Simulation summary

corundum-type titanium(III) oxide (space group No. 167), substitutional Cu impurity at the Ti site (Cu_Ti), 1 in 16; hybrid DFT (HSE06); density of states within about 0.4 eV of the Fermi energy 0.146 states/eV per atom
(010)-oriented Zr₅C₄N surface (space group No. 71), 9.3 Å film; DFT-PBEsol; electron work function 3.59 eV
(110)-oriented monoclinic fergusonite lutetium niobate surface, 4.7 Å film; MACE-MPA-0 (machine-learned potential); γ_surf 1.03 J/m²
(101̄0)-oriented lithium iodate surface (space group No. 173), 18.7 Å film; DFT-PBEsol; average nearest-neighbor distance 1.864 angstrom; distance between the top and bottom atomic planes of the slab 18.92 angstrom; shortest interatomic distance 1.789 angstrom
PtIr₃Y₂Si₄ (space group No. 115), neutral Y vacancy defect (Vac_Y), 30-atom cell, from the pure elements; hybrid DFT (HSE06) (remark: doubtful: it includes the strain energy of another functional's geometry); defect formation energy 4.93 eV
Hf4ZrC4 (space group I4/m), N substituting for C, 1 in 16; DFT (r2SCAN) (remark: doubtful: two programs disagree under PBEsol); ΔE_sub -1.83 eV
Pt₂IrY₃Mg₃ (space group No. 157), neutral Mg-on-Y antisite (Mg_Y), 27-atom cell; hybrid DFT (HSE06); density of states within about 0.4 eV of the Fermi energy 0.500 states/eV per atom
BaZnSeS (space group P2/m); DFT (LDA); volume 31.0 Å^3/atom
PbCdSnTe3 (space group Imm2); DFT (LDA) (remark: doubtful: it includes the strain energy of another functional's geometry); formation energy -0.27 eV/atom
Cu₄Ag₂Ni (space group No. 107); MACE-MPA-0 (machine-learned potential); bulk modulus K 114 GPa
Ga4BNP4 (space group Cm), (010) surface, 5.4 Å film; DFT-PBEsol; γ_surf 0.85 J/m²
FeNb₂Ta₃ (space group No. 65); HSEsol; calculated energy gap 0.00 eV
Sn₂MoHfSe₈ (space group No. 12), 2D slab, 1 layer; DFT (r2SCAN) (remark: not the ground state); net magnetic moment μ 0.17 Bohr magnetons per atom
Al₆CoGe₂ (space group No. 157), neutral Ge vacancy defect (Vac_Ge), 27-atom cell, from the pure elements; r²SCAN+SOC (remark: doubtful); defect formation energy 1.43 eV
sodium sulfite (space group No. 147), neutral Na vacancy defect (Vac_Na) (site 1 of 3), 36-atom cell; DFT-PBEsol; total magnetization of the cell 1 μB; maximum spin magnetic moment on a single atom 0.032 μB
Li3AlGa2O6 (space group C2/m); DFT-PBEsol; volume 8.6 Å^3/atom
GaInCu₄TiSc (space group No. 123); vdW-DF-C09; density of states within about 0.4 eV of the Fermi energy 0.644 states/eV per atom
Hg2Zn5Se7 (space group Imm2), neutral Se vacancy (site 2 of 4), 28-atom cell; DFT (LDA); calculated largest gap near EF 0.664 eV; calculated HOMO-LUMO energy gap ΔEHL 0.664 eV
Ta₄N₅ (space group No. 87), substitutional Pb impurity at the Ta site (Pb_Ta), 1 in 16; WC (remark: doubtful: it includes the strain energy of another functional's geometry); ΔE_sub 7.81 eV
BaAuGe, (11-20) film, about 9 Å thick (on the ordered crystal's own axes), with Ca for the outermost Ba; TM; electron work function 3.85 eV
dolomite-type BaB₂SnO₆, substitutional Nb impurity at the Sn site (Nb_Sn), 1 in 4; DFT-PBEsol; ΔE_sub -2.00 eV
Cs2Cd2SPo2 (space group C2/m), neutral Cd-on-Po antisite, 28-atom cell; hybrid DFT (HSE06); calculated largest gap near EF 0.624 eV; calculated HOMO-LUMO energy gap ΔEHL 0.196 eV
W₂Nb₂S₃Se₅ (space group No. 6); HISS; density of states within about 0.4 eV of the Fermi energy 0.281 states/eV per atom
Zn₃SSe₂ (space group No. 156), substitutional Te impurity at the S site (Te_S) (site 2 of 2), 1 in 8; DFT (LDA); calculated largest gap near EF 1.369 eV; calculated HOMO-LUMO energy gap ΔEHL 1.369 eV